Nb2PtGa (space group Pmmm)
functional: r²SCAN
⟨q_Bader⟩(Nb): 0.87 e
⟨q_Bader⟩(Pt): -1.39 e
⟨q_Bader⟩(Ga): -0.35 e

Ni3Rh2 (space group I4/mmm)
functional: r²SCAN
⟨q_Bader⟩(Ni): 0.12 e
⟨q_Bader⟩(Rh): -0.19 e

cubic VSi (space group P213, no. 198)
functional: r²SCAN
⟨q_Bader⟩(V): 0.83 e
⟨q_Bader⟩(Si): -0.83 e

La6CuAl (space group I4/mmm)
functional: r²SCAN
⟨q_Bader⟩(La): 0.44 e
⟨q_Bader⟩(Cu): -1.22 e
⟨q_Bader⟩(Al): -1.44 e

rhombohedral CsK2PuF6 (space group R3, no. 146)
functional: r2SCAN+U
⟨q_Bader⟩(Cs): 0.92 e
⟨q_Bader⟩(K): 0.89 e
⟨q_Bader⟩(Pu): 2.28 e
⟨q_Bader⟩(F): -0.83 e

monoclinic Zr4Rh5Ir (space group C2/m, no. 12)
functional: r²SCAN
⟨q_Bader⟩(Zr): 1.69 e
⟨q_Bader⟩(Rh): -1.06 e
⟨q_Bader⟩(Ir): -1.42 e

monoclinic BiCdSe2I (space group C2/m, no. 12)
functional: r2SCAN+rVV10
⟨q_Bader⟩(Bi): 1.13 e
⟨q_Bader⟩(Cd): 0.89 e
⟨q_Bader⟩(Se): -0.76 e
⟨q_Bader⟩(I): -0.50 e

K2TeO4 (space group Fddd)
functional: r²SCAN
⟨q_Bader⟩(K): 0.88 e
⟨q_Bader⟩(Te): 3.12 e
⟨q_Bader⟩(O): -1.22 e

triclinic C14H8N2O8 (space group P-1, no. 2)
functional: r2SCAN+rVV10
⟨q_Bader⟩(C): 0.72 e
⟨q_Bader⟩(H): 0.27 e
⟨q_Bader⟩(O): -1.21 e
⟨q_Bader⟩(N): -1.28 e

triclinic C16H12N4S2 (space group P-1, no. 2)
functional: r2SCAN+rVV10
⟨q_Bader⟩(C): 0.17 e
⟨q_Bader⟩(H): 0.22 e
⟨q_Bader⟩(N): -1.32 e
⟨q_Bader⟩(S): -0.02 e

monoclinic Cs2Cu2CrTe4 (space group C2/m, no. 12)
functional: r2SCAN+rVV10
⟨q_Bader⟩(Cs): 0.73 e
⟨q_Bader⟩(Cu): 0.20 e
⟨q_Bader⟩(Cr): 1.06 e
⟨q_Bader⟩(Te): -0.73 e

cubic SrMgCu4 (space group F-43m, no. 216)
functional: r²SCAN
⟨q_Bader⟩(Sr): 1.20 e
⟨q_Bader⟩(Mg): 1.43 e
⟨q_Bader⟩(Cu): -0.66 e

orthorhombic SrSbS3 (space group Pnma, no. 62)
functional: r²SCAN
⟨q_Bader⟩(Sr): 1.55 e
⟨q_Bader⟩(Sb): 1.41 e
⟨q_Bader⟩(S): -0.99 e

monoclinic Ba2Rh2Ge (space group C2/c, no. 15)
functional: r²SCAN
⟨q_Bader⟩(Ba): 1.12 e
⟨q_Bader⟩(Rh): -0.99 e
⟨q_Bader⟩(Ge): -0.26 e

monoclinic Cu2MgSiSe3S (space group Cm, no. 8)
functional: r²SCAN
⟨q_Bader⟩(Cu): 0.44 e
⟨q_Bader⟩(Mg): 1.66 e
⟨q_Bader⟩(Si): 2.26 e
⟨q_Bader⟩(Se): -1.16 e
⟨q_Bader⟩(S): -1.32 e

orthorhombic ZrMnGe (space group Pnma, no. 62)
functional: r²SCAN
⟨q_Bader⟩(Zr): 1.39 e
⟨q_Bader⟩(Mn): 0.16 e
⟨q_Bader⟩(Ge): -1.55 e